Simulation summary

formula; symmetry; theory; result
CoFe4AlO8; R3m; r2SCAN+U; volume 10 Å³ per atom
Cs2MnSnS4; I-4; DFT-PBE; "density 3.66 g/cm³; energy above competing phases 43 meV/atom; cohesive energy 3.45 eV/atom"